Simulation summary

amorphous SiO2 with 4.1 OH per nm², reaction O-H* + RuO4 → O-RuO3(OH)* at a full inhibitor layer of (dimethylamino)trimethylsilane (bound by SiMe3(NMe2) + H* → SiC3H9* + C2H7N; 2.8 per nm²), less one molecule per cell,, 1.45 nm² cell, gas at 10 Pa
functional: transition-state theory on HSE06-D3(BJ)//r2SCAN+rVV10
remark: not checked against measurements; one patch of a glass that a learned potential made; the slab has a lower form; with estimated vibrations
log10 of the rate constant of the reaction from the adsorbed state in s⁻¹ (250 °C): -3.4

amorphous Al<sub>2</sub>O<sub>3</sub> with 7.2×10¹⁴ OH/cm², reaction AlMe3 → AlMe2* + Me* (AlMe3 = trimethylaluminium) at a full inhibitor layer of bis(dimethylamino)dimethylsilane (bound by SiMe2(NMe2)2 + H* → SiC4H12N* + C2H7N; 1.8 per nm²), less one molecule per cell,, 1.11 nm² supercell, gas pressure 10 Pa
functional: transition-state theory on HSE06-D3(BJ)//r2SCAN+rVV10
remark: not checked against measurements; one patch of a glass that a learned potential made; the slab has a lower form; with estimated vibrations
log10 of the rate constant of the reaction from the adsorbed state in s⁻¹ (250 °C): 8.8

a-Si<sub>3</sub>N<sub>4</sub> with 4.3 NH<sub>2</sub>/nm² and 4.3 NH/nm², reaction benzotriazole → C6H4N3* + H* (by N-H scission, opening one of the surface's Si-N bonds), 1.16 nm² supercell, gas pressure 10 Pa
functional: transition-state theory on HSE06-D3(BJ)//r2SCAN+rVV10
remark: r2SCAN+rVV10 missed its lab check on sticking probabilities; its edge-sharing tetrahedra may be unusually reactive; one patch of a glass that a learned potential made; the slab has a lower form; with estimated vibrations
log10 of the rate constant of the reaction from the adsorbed state in s⁻¹ (250 °C): 8.4

bare Ru(0001) surface, reaction HfCp(NMe2)3 → Hf(C5H5)(NMe2)2* + NMe2* (HfCp(NMe2)3 = (cyclopentadienyl)tris(dimethylamido)hafnium) at a full inhibitor layer of ethanethiol (bound by EtSH → C2H5S* + ½ H2; 6.3 per nm²), less one molecule per cell,, 1.57 nm² supercell, gas pressure 10 Pa
functional: transition-state theory on optB88-vdW//r2SCAN+rVV10
remark: not checked against measurements; from a constrained structure, not a true saddle; with estimated vibrations
log10 of the rate constant of the reaction from the adsorbed state in s⁻¹ (250 °C): -34.7